optB88-vdW//rev-vdW-DF2 gives Si$_{2}$H$_{6}$(ads) → 2 SiH$_{3}$(ads) on NbSi$_{2}$(10$\bar{1}$2) (Si-terminated) with a preadsorbed Cl coverage of 9.1 nm⁻² (simulation cell of 1.53 nm² in the surface plane) (remark: the same calculation in rev-vdW-DF2 missed its lab check on clean surfaces' barriers; the layer has a lower arrangement that the search missed; the surface itself rearranges; counts from the reactant's rearranged layer; the top may be too high, as its layer is in a higher form than the reactant's; the search may have missed a lower arrangement of the layer; may include a further rebuilding of the surface; getting through the layer probably has a higher barrier; only an estimate, as no saddle converged; it binds differently on the clean surface; the clean surface's value is doubtful) a ΔE$_{TS}$ relative to the clean surface (gas-phase reference for both) of 1.74 eV. r2SCAN+rVV10//rev-vdW-DF2 predicts that the reaction Si$_{3}$H$_{8}$* → SiH$_{3}$SiH$_{2}$* + SiH$_{3}$* on Co/Si-terminated CoSi(100) precovered with 1.3 iPr-amd per nm² (1.56 nm² cell, iPr-amd: N,N'-diisopropylacetamidinate) (remark: the same calculation in rev-vdW-DF2 missed its lab check on clean surfaces' barriers; the slab's lower magnetic state isn't used; the clean surface's cell may differ in width) has a ΔE$_{TS}$ relative to the clean surface (gas-phase reference for both) of 0.27 eV. optB88-vdW//rev-vdW-DF2 gives the reaction CH3OH* → CH3* + OH* on Ir(111) precovered with 2.9 CH2CHCH2 per nm² (1.03 nm² cell) (remark: the same calculation in rev-vdW-DF2 missed its lab check on clean surfaces' barriers; the program warned about an electronic state; a lower path, on which other bonds change too, may exist; it binds differently on the clean surface) a ΔE$_{TS}$ relative to the clean surface (gas-phase reference for both) of 0.02 eV. r2SCAN+rVV10//rev-vdW-DF2 gives the reaction Mo((CH3)3CN)2(N(CH3)2)2* → Mo((CH3)3CN)2(N(CH3)2)* + N(CH3)2* on Si-terminated tetragonal MoSi2(112) precovered with 2.4 N(CH3)2 per nm² (simulation cell of 1.65 nm² in the surface plane) (remark: the same calculation in rev-vdW-DF2 missed its lab check on clean surfaces' barriers; the surface itself rearranges; the layer rearranges into a higher form than its reference, and a lower one may exist; the clean surface was searched harder than the layer; it binds differently on the clean surface) a ΔE$_{TS}$ relative to the clean surface (gas-phase reference for both) of 1.41 eV. RPBE//rev-vdW-DF2 gives the reaction SiH2Cl2* → SiH2Cl* + Cl* on Si-terminated CoSi2(111) precovered with 9.0 Cl per nm² (1.12 nm² cell) (remark: the barrier may be too high, as the path starts above the reactants' lowest state; may include a further rebuilding of the surface; the clean surface was searched harder than the layer; it binds differently on the clean surface) a ΔE$_{TS}$ relative to the clean surface (gas-phase reference for both) of 4.06 eV. rev-vdW-DF2 gives the formation of AlI$_{2}$* and I* from AlI$_{3}$* on the Al/Ir-terminated IrAl(110) slab with F preadsorbed at an areal density of 9.8 nm⁻² (simulation cell of 1.02 nm² in the surface plane) (remark: this method missed its lab check on clean surfaces' barriers; the layer has a lower arrangement that the search missed; the barrier may be too high, as the path starts above the reactants' lowest state; the saddle has no imaginary mode on a rigid slab; the surface itself rearranges; the layer rearranges into a higher form than its reference, and a lower one may exist; the search may have missed a lower arrangement of the layer; may include a further rebuilding of the surface; the clean surface's value is doubtful) a ΔE$_{TS}$ relative to the clean surface (gas-phase reference for both) of 0.21 eV. optB88-vdW//rev-vdW-DF2 predicts that SiH$_{2}$I$_{2}$* → SiH$_{2}$I* + I* on Si-terminated PtSi(011) (b < a < c) with 15.8 Si nm⁻² preadsorbed (simulation cell of 1.58 nm² in the surface plane) (remark: the same calculation in rev-vdW-DF2 missed its lab check on clean surfaces' barriers; the search may have missed a lower arrangement of the layer; it binds differently on the clean surface) has a ΔE$_{TS}$ relative to the clean surface (gas-phase reference for both) of 0.08 eV. optB88-vdW//rev-vdW-DF2 predicts that the AlH(CH$_{3}$)$_{2}$* → Al(CH$_{3}$)$_{2}$* + H* elementary reaction on Al-terminated RuAl ((100) facet) with 3.1 cyclopentadienyl groups per nm² preadsorbed (simulation cell of 1.61 nm² in the surface plane) (remark: the same calculation in rev-vdW-DF2 missed its lab check on clean surfaces' barriers; it binds differently on the clean surface; the clean surface's cell may differ in width) has a ΔE$_{TS}$ relative to the clean surface (gas-phase reference for both) of 0.82 eV. RPBE//rev-vdW-DF2 gives the reaction WOF4* + Si* → WOF3* + SiF* on Si-terminated tetragonal WSi2(112) precovered with 12.9 O per nm² (simulation cell of 1.24 nm² in the surface plane) (remark: the barrier may be too high, as the path starts above the reactants' lowest state; the surface itself rearranges; the layer rearranges into a higher form than its reference, and a lower one may exist; may include a further rebuilding of the surface; the clean surface was searched harder than the layer; it binds differently on the clean surface) a ΔE$_{TS}$ relative to the clean surface (gas-phase reference for both) of 3.50 eV. optB88-vdW//rev-vdW-DF2 gives SiH$_{3}$SiH$_{2}$* ⟶ SiH$_{3}$* + SiH$_{2}$* on Ru/Si-terminated RuSi(110) with the CsCl structure and an Si areal density of 8.2 per nm² (simulation cell of 0.97 nm² in the surface plane) (remark: the same calculation in rev-vdW-DF2 missed its lab check on clean surfaces' barriers; the clean surface's value is doubtful) a ΔE$_{TS}$ relative to the clean surface (gas-phase reference for both) of 0.81 eV. optB88-vdW//rev-vdW-DF2 predicts that the reaction Si3H8* + F* → SiH3SiH2SiH2* + HF* on Si-terminated IrSi(011) (axes b < a < c) precovered with 5.1 F per nm² (simulation cell of 1.57 nm² in the surface plane) (remark: the same calculation in rev-vdW-DF2 missed its lab check on clean surfaces' barriers; the barrier may be too high, as the path starts above the reactants' lowest state; the layer rearranges into a higher form than its reference, and a lower one may exist; only an estimate, as no saddle converged; the clean surface's value is doubtful; further bonds break past the saddle) has a ΔE$_{TS}$ relative to the clean surface (gas-phase reference for both) of 0.79 eV. r2SCAN+rVV10//rev-vdW-DF2 gives the reaction Al(CH3)2Cl* → Al(CH3)2* + Cl* on Al-terminated θ-CuAl2(001) precovered with 2.2 Me-amd per nm² (1.83 nm² cell, Me-amd: N,N'-dimethylacetamidinate) (remark: the same calculation in rev-vdW-DF2 missed its lab check on clean surfaces' barriers; the layer has a lower arrangement that the search missed; counts from the reactant's rearranged layer; the top may be too high, as its layer is in a higher form than the reactant's; the clean surface's cell may differ in width) a ΔE$_{TS}$ relative to the clean surface (gas-phase reference for both) of -0.35 eV. r2SCAN+rVV10//rev-vdW-DF2 gives HI* dissociation into H* and I* on (CH$_{3}$)$_{3}$CN-covered Mo(110) ((CH$_{3}$)$_{3}$CN coverage 2.9 nm⁻²) (simulation cell of 1.75 nm² in the surface plane) (remark: the same calculation in rev-vdW-DF2 missed its lab check on clean surfaces' barriers; the clean surface was searched harder than the layer; the saddle is mainly another motion than the bond's breaking; the clean surface's cell may differ in width; the clean surface's value is doubtful) a ΔE$_{TS}$ relative to the clean surface (gas-phase reference for both) of 0.34 eV. r2SCAN+rVV10//rev-vdW-DF2 predicts that the reaction Ta(CH3)3Cl2* + H* → Ta(CH3)2Cl2* + CH4* on Al-terminated Al3Ta(110) precovered with 17.2 H per nm² (1.4 nm² cell) (remark: the same calculation in rev-vdW-DF2 missed its lab check on clean surfaces' barriers; the barrier may be too high, as the path starts above the reactants' lowest state; the surface itself rearranges; the layer rearranges into a higher form than its reference, and a lower one may exist; the search may have missed a lower arrangement of the layer; may include a further rebuilding of the surface; the clean surface was searched harder than the layer; it binds differently on the clean surface) has a ΔE$_{TS}$ relative to the clean surface (gas-phase reference for both) of 2.40 eV. r2SCAN+rVV10//rev-vdW-DF2 gives CH$_{3}$CH(CH$_{3}$)OH* dissociation to CH$_{3}$C(CH$_{3}$)OH* and H* on Rh(111) with 1.9 preadsorbed methylcyclopentadienyl groups per nm² (simulation cell of 1.57 nm² in the surface plane) (remark: the same calculation in rev-vdW-DF2 missed its lab check on clean surfaces' barriers; the slab's lower magnetic state isn't used; it binds differently on the clean surface; the clean surface's cell may differ in width) a ΔE$_{TS}$ relative to the clean surface (gas-phase reference for both) of 0.21 eV. optB88-vdW//rev-vdW-DF2 predicts that the reaction SiH$_{3}$Cl* → SiH$_{3}$* + Cl* on Ni/Si-terminated NiSi(111) precovered with 6.9 Cl per nm² (simulation cell of 1.16 nm² in the surface plane) (remark: the same calculation in rev-vdW-DF2 missed its lab check on clean surfaces' barriers; the surface itself rearranges; the layer rearranges into a higher form than its reference, and a lower one may exist; the clean surface was searched harder than the layer; DFT didn't follow the whole path; it binds differently on the clean surface) has a ΔE$_{TS}$ relative to the clean surface (gas-phase reference for both) of 1.22 eV. optB88-vdW//rev-vdW-DF2 predicts that the reaction Ti(CH3)2Cp2* → Ti(cyclo[CCHCHCHCH])(CH3)2(Cp)* + H* on Si-terminated C54-TiSi2(111) precovered with 8.8 Si per nm² (1.82 nm² cell) (remark: the same calculation in rev-vdW-DF2 missed its lab check on clean surfaces' barriers; the search may have missed a lower arrangement of the layer; the clean surface was searched harder than the layer) has a ΔE$_{TS}$ relative to the clean surface (gas-phase reference for both) of -0.25 eV. optB88-vdW//rev-vdW-DF2 predicts that F loss from TaF$_{5}$* to give TaF$_{4}$* and F* on the Si-terminated (10$\bar{1}$2) facet of TaSi$_{2}$ already carrying 6.5 I adatoms per nm² (simulation cell of 1.53 nm² in the surface plane) (remark: the same calculation in rev-vdW-DF2 missed its lab check on clean surfaces' barriers; the search may have missed a lower arrangement of the layer; it binds differently on the clean surface) has a ΔE$_{TS}$ relative to the clean surface (gas-phase reference for both) of 1.27 eV. r2SCAN+rVV10//rev-vdW-DF2 gives the reaction Ru(cymene)(tmm)* + O* → Ru(cyclo[C(CH(CH3)2)CHCHC(CH2)CHCH])(tmm)* + OH* on Ru(0001) precovered with 5.0 O per nm² (1.59 nm² cell, cymene: p-cymene, tmm: trimethylenemethane) (remark: the same calculation in rev-vdW-DF2 missed its lab check on clean surfaces' barriers; the clean surface's cell may differ in width) a ΔE$_{TS}$ relative to the clean surface (gas-phase reference for both) of 0.76 eV. r2SCAN+rVV10//rev-vdW-DF2 predicts that the reaction Ti(N(CH3)2)2Cl2* → Ti(N(CH3)2)2Cl* + Cl* on Al-terminated Al3Ti(110) precovered with 17.9 Ti per nm² (1.4 nm² cell) (remark: the same calculation in rev-vdW-DF2 missed its lab check on clean surfaces' barriers; the surface itself rearranges; may include the slab's own magnetism; the program warned about an electronic state; the layer rearranges into a lower form than its reference) has a ΔE$_{TS}$ relative to the clean surface (gas-phase reference for both) of -4.49 eV. rev-vdW-DF2 gives the reaction Ni(CH2CHCH2)(Cp)* → Ni(CH2CHCH2)* + (Cp)* on Si-terminated NiSi2(111) precovered with 15.6 Ni per nm² (simulation cell of 1.15 nm² in the surface plane) (remark: this method missed its lab check on clean surfaces' barriers; close to its periodic image, so may depend on the cell's size; it binds differently on the clean surface; the clean surface's value is doubtful) a ΔE$_{TS}$ relative to the clean surface (gas-phase reference for both) of -1.02 eV. RPBE//rev-vdW-DF2 predicts that the surface reaction SiH$_{3}$N(CH$_{3}$)$_{2}$(a) → N(CH$_{3}$)$_{2}$(a) + SiH$_{3}$(a) on Si-terminated Mo$_{3}$Si(110) with O preadsorbed at 16.3 atoms nm⁻² (simulation cell of 1.35 nm² in the surface plane) (remark: the barrier may be too high, as the path starts above the reactants' lowest state; the surface itself rearranges; counts from the reactant's rearranged layer; the top may be too high, as its layer is in a higher form than the reactant's; the search may have missed a lower arrangement of the layer; may include a further rebuilding of the surface; it binds differently on the clean surface) has a ΔE$_{TS}$ relative to the clean surface (gas-phase reference for both) of 1.42 eV.